MACE-MPA-0 (machine-learned potential) gives Cu6Ni3CoPt2 [Cm] a shear modulus (VRH average) of 60.21 GPa, a Young's modulus (Voigt–Reuss–Hill average) of 161.3 GPa, a highest phonon frequency at q = 0 for the cell used in the calculation of 239.8 cm-1, an energy relative to the composition-weighted average of PtNi2Cu3 and PtCo2Cu3 in their Amm2 forms of 3.048 meV per atom, a polycrystalline Poisson's ratio ν (Hill average) of 0.339 and a v_L (polycrystal) of 4.694 km s⁻¹. PET-OMat-S (machine-learned potential) predicts that Nb4TaHfN6 [P-6m2] has a shear modulus (VRH average) of 165.1 GPa, a Young's modulus (Voigt–Reuss–Hill average) of 421.9 GPa, a C11 of 538.3 GPa, a C12 of 216.1 GPa, a C13 of 190.2 GPa and a C33 of 579.4 GPa. SevenNet-l3i5 (machine-learned potential) predicts that NiCoMo2Ti4 [I4/mmm] has a shear modulus (VRH average) of 52.48 GPa, a Young's modulus (Voigt–Reuss–Hill average) of 143.9 GPa, a highest phonon frequency at q = 0 for the cell used in the calculation of 261.0 cm-1, an energy relative to the composition-weighted average of Ti2MoNi and Ti2MoCo in their P4/mmm forms of -3.616 meV per atom, a polycrystalline Poisson's ratio ν (Hill average) of 0.372 and a v_L (polycrystal) of 5.989 km s⁻¹. DFT-HSE06 gives ordered MgTe0.5S0.5 [Cm] a shear modulus (VRH average) of 15.87 GPa, a Young's modulus (Voigt–Reuss–Hill average) of 42.64 GPa, an energy relative to the composition-weighted average of MgTe and MgS in their P63mc forms of 55.85 meV per atom, a polycrystalline Poisson's ratio ν (Hill average) of 0.343, a v_L (polycrystal) of 4.610 km s⁻¹ and a transverse wave speed c_T in a polycrystalline solid of 2.253 km s⁻¹. PET-OMat-S (machine-learned potential) gives In2CuPd3 [P4/mmm] a shear modulus (VRH average) of 20.73 GPa, a Young's modulus (Voigt–Reuss–Hill average) of 58.92 GPa, a C11 of 129.0 GPa, a C12 of 127.1 GPa, a C13 of 110.5 GPa and a C33 of 169.1 GPa. SevenNet-0 (machine-learned potential) gives Ca4MgS5 [Immm] a shear modulus (VRH average) of 30.63 GPa, a Young's modulus (Voigt–Reuss–Hill average) of 78.89 GPa, a polycrystalline Poisson's ratio ν (Hill average) of 0.288, a v_L (polycrystal) of 6.327 km s⁻¹, a transverse wave speed c_T in a polycrystalline solid of 3.453 km s⁻¹ and a θ_D from the mean sound velocity of 407.3 K. SevenNet-0 (machine-learned potential) gives Na3SmBr6 [R-3] a shear modulus (VRH average) of 6.77 GPa, a Young's modulus (Voigt–Reuss–Hill average) of 17.77 GPa, a C11 of 22.09 GPa, a C12 of 10.13 GPa, a C13 of 13.10 GPa and a C33 of 28.25 GPa. DFT-PBEsol gives Zn2SrF6 [P-31m] a shear modulus (VRH average) of 25.76 GPa, a Young's modulus (Voigt–Reuss–Hill average) of 69.12 GPa, a C11 of 113.1 GPa, a C12 of 63.85 GPa and a C13 of 57.00 GPa. PET-MAD-S 1.6 (machine-learned potential) predicts that Al7P4Sb2As [P1] has a shear modulus (VRH average) of 39.56 GPa, a Young's modulus (Voigt–Reuss–Hill average) of 99.27 GPa, a highest phonon frequency at q = 0 for the cell used in the calculation of 411.9 cm-1, an energy relative to the composition-weighted average of Al7P4Sb3 and Al7P4As3 in their R3 forms of 7.435 meV per atom, a polycrystalline Poisson's ratio ν (Hill average) of 0.255 and an empirically predicted hardness H_V of 5.974 GPa. PET-OMat-S (machine-learned potential) predicts that Cd5ZnBa5 [Amm2] has a shear modulus (VRH average) of 6.06 GPa, a Young's modulus (Voigt–Reuss–Hill average) of 16.48 GPa, a highest phonon frequency at q = 0 for the cell used in the calculation of 131.2 cm-1, an energy relative to the composition-weighted average of Ba5Zn6 and Ba5Cd6 in their P-6m2 forms of 2.570 meV per atom, a polycrystalline Poisson's ratio ν (Hill average) of 0.360 and a v_L (polycrystal) of 2.262 km s⁻¹. PET-OMAD-S (machine-learned potential) predicts that Sr3In4Ge2 [C2/m] has a shear modulus (VRH average) of 24.68 GPa, a Young's modulus (Voigt–Reuss–Hill average) of 61.04 GPa, a polycrystalline Poisson's ratio ν (Hill average) of 0.237, a v_L (polycrystal) of 3.509 km s⁻¹, a transverse wave speed c_T in a polycrystalline solid of 2.061 km s⁻¹ and a θ_D from the mean sound velocity of 225.2 K. MACE-MPA-0 (machine-learned potential) predicts that Cu3TiHf [P4/nmm] has a shear modulus (VRH average) of 45.59 GPa, a Young's modulus (Voigt–Reuss–Hill average) of 122.4 GPa, a C11 of 152.1 GPa, a C12 of 117.3 GPa, a C13 of 112.6 GPa and a C33 of 182.1 GPa. MACE-MPA-0 (machine-learned potential) gives Zr6CN2 [P-31m] (remark: doubtful: the cell is unstable against strain in DFT) a shear modulus (VRH average) of 66.33 GPa, a Young's modulus (Voigt–Reuss–Hill average) of 170.3 GPa, a C11 of 264.9 GPa, a C12 of 67.23 GPa, a C13 of 72.10 GPa and a C33 of 232.2 GPa. PET-OMat-S (machine-learned potential) gives MnCu4Te4 [I-42m] a shear modulus (VRH average) of 16.06 GPa, a Young's modulus (Voigt–Reuss–Hill average) of 43.63 GPa, a C11 of 64.53 GPa, a C12 of 43.48 GPa, a C13 of 43.95 GPa and a C33 of 71.60 GPa. PET-MAD-S 1.6 (machine-learned potential) gives AlIr2Mg2 [Immm] a shear modulus (VRH average) of 49.82 GPa, a Young's modulus (Voigt–Reuss–Hill average) of 130.2 GPa, a polycrystalline Poisson's ratio ν (Hill average) of 0.306, a v_L (polycrystal) of 4.442 km s⁻¹, a transverse wave speed c_T in a polycrystalline solid of 2.347 km s⁻¹ and a θ_D from the mean sound velocity of 304.5 K. DFT-HSE06 predicts that rock-salt BaTe [Fm-3m] has a shear modulus (VRH average) of 17.66 GPa, a Young's modulus (Voigt–Reuss–Hill average) of 44.35 GPa, a C11 of 70.93 GPa, a C12 of 9.88 GPa, a C44 of 12.04 GPa and a polycrystalline Poisson's ratio ν (Hill average) of 0.256.